Calculated properties

- H/Si(110) at a coverage of one H on every top-layer Si atom, etch step (*Si)(*SiH)2SiH + NH3(g) → (*SiH)2SiH(NH2) + *SiH (NH3 breaking the Si-Si back bond), cell area 1.25 nm²: HSE06-D3(BJ)//r2SCAN+rVV10 with a CCSD(T) cluster correction (remark: r2SCAN+rVV10 missed its lab check on barriers) activation barrier (from the adsorbed state) 1.35 eV, transition-state energy (relative to the separated reactants) 1.22 eV, reverse barrier 0.97 eV, overall barrier (largest rise from any state to a later one) 1.35 eV
- α-cristobalite SiO2(101) with 4.9 single silanols per nm², reaction O-Hf(NEtMe)3* + tBuOH → O-Hf(NEtMe)2(OtBu)* + HNEtMe (co-reactant's ligand exchange; following O-H* + Hf(NEtMe)4 → O-Hf(NEtMe)3* + HNEtMe; the grafted Hf is bonded to one O and one OH of the surface), 1.63 nm² cell: HSE06-D3(BJ)//r2SCAN+rVV10 (remark: r2SCAN+rVV10 missed its lab check on barriers; a higher saddle may lie on the way; a lower path may exist) activation barrier (from the adsorbed state) 0.76 eV, transition-state energy (relative to the separated reactants) -0.19 eV, reverse barrier (from the adsorbed products) 1.11 eV, overall barrier (largest rise from any state to a later one, desorption included) 0.76 eV
- Si$_{0.5}$Ge$_{0.5}$(100)-(2×1) with one H per dimer atom, etch step (*Si)2(*SiH)GeH + H2O(g) → (*Si)2GeH(OH) + *SiH2 (H2O breaking the Ge-Si dimer bond), one Ge at the site coordinated before the step to H at 1.54 Å and Si at 2.40, 2.41 and 2.44 Å, 1.22 nm² simulation cell: rev-vdW-DF2//r2SCAN+rVV10 (remark: r2SCAN+rVV10 missed its lab check on barriers; one random arrangement of the alloy) activation barrier (from the adsorbed state) 1.43 eV, transition-state energy (relative to the separated reactants) 1.21 eV, reverse barrier 1.17 eV, overall barrier (largest rise from any state to a later one) 1.43 eV